First-principles data

When TiTa [No. 65] is calculated with SCAN, the average DOS within approximately ±0.2 eV of the Fermi level is 1.623 states/eV per atom and the avg. Fermi velocity v_F is 3.843 10⁵ m/s. When CdHg3Zn2Se6 [P3m1] is calculated with SevenNet-l3i5 (machine-learned potential), the C44 is 12.48 GPa, the Voigt-Reuss-Hill Poisson ratio ν_VRH is 0.359, the aggregate compressional wave velocity V_P is 3.174 km/s, the speed of sound (shear waves, polycrystal) is 1.486 km/s and the elastic-constant Debye temperature T_D is 163.5 K.